Calculated properties

Q: What does r2SCAN+D3(BJ) give for ordered Hf<sub>0.5</sub>Zr<sub>0.5</sub>MoS<sub>4</sub> (Pm)?
A: The mixing enthalpy with respect to R3m ZrMoS<sub>4</sub> and R3m HfMoS<sub>4</sub> is 0.106 meV/atom.